compound; symmetry; system; theory; remark; result; experiment
ordered Si₀.₃₇₅Ge₀.₆₂₅; Pmm2; +1.5% (100) biaxial strain; DFT-r2SCAN; -; "energy relative to the unstrained structure 5.406 meV per atom; avg. in-plane stress (+ = tension) 2.814 GPa"; -
h-boron nitride; P6₃/mmc; applied [112̄0]–[11̄00] shear of +2.25%; optB88-vdW; doubtful; mh* (harmonic average over directions) 1.000 m_e; -
SnBi₂Sb₂Te₇; P3̄m1; -; DFT-r2SCAN; doubtful: it includes the strain energy of another functional's geometry; formation energy per atom -0.2 eV/atom; -
L11 NiCu; -; pressure: 3 GPa; DFT-PBE; -; "⟨vF⟩ 3.470 10⁵ m/s; highest spin magnetic moment among all atomic sites 0.156 μ_B"; -
ordered TaTe₁.₅S₀.₅; -; 2D form; DFT-PBEsol; -; N(E) within ~0.2 eV of EF 0.689 states/eV per atom; -
barium strontium zirconium oxide BaSr₂Zr₃O₉; P4/mmm; -; rigid-ion Morse (force field); -; B0 181 GPa; -
NbWTe₃S; -; 2D form; rev-vdW-DF2; -; N(E) within ~0.2 eV of EF 0.802 states/eV per atom; -
Cu-Co-Ni compound Cu₃Co₂Ni₃; P4̄m2; -; DFT-PBE; doubtful: it includes the strain energy of another functional's geometry; formation energy per atom 0.1 eV/atom; -
Nb₂WCN₂; P3m1; +1.6% [0001] uniaxial strain; DFT-PBE; -; "unit-cell parameter a 2.940 Å; c lattice constant 8.778 Å; density 10.35 g cm⁻³; average nearest-neighbor distance 2.215 Å; minimum first-shell distance around Nb 2.226 Å; longest Nb–X distance (X = first-shell neighbor) 2.295 Å"; -
In2Ga3AlN6; P3m1; -; DFT-PBE; doubtful: it includes the strain energy of another functional's geometry; formation energy per atom -0.3 eV/atom; -
TlSe-type thallium indium sulfide; I4/mcm; -; DFT-HSE06; -; calculated E_gap 1.5 eV; TlInS2 (C2/c): band gap 2.2 eV (indirect)
Pd2AuIn; Fm-3m; at 2.5 GPa; DFT (LDA); -; "N(E) within ~0.2 eV of EF 0.368 states/eV per atom; ⟨vF⟩ 9.232 10⁵ m/s"; -
CP2; Pa-3; -; DFT-PBEsol; -; N(E) within ~0.4 eV of EF 0.419 states/eV per atom; -
Cr₃C₂N; P6̄2m; -0.8% (0001) biaxial strain; DFT-PBE; doubtful; V/N 8 A^3/atom; -
ordered Ta₀.₅Nb₀.₅N; P6̄m2; +3.6% (101̄0) biaxial strain; DFT-PBEsol; -; "N(E) within ~0.2 eV of EF 0.179 states/eV per atom; ⟨vF⟩ 4.171 10⁵ m/s; energy relative to the unstrained structure 53.96 meV per atom; avg. in-plane stress (+ = tension) 22.24 GPa"; -
ordered Ge₀.₅Si₂.₅N₄; I4̄; -3% (001) biaxial strain; GFN1-xTB (tight binding); doubtful; mh* (harmonic average over directions) 2.367 m_e; -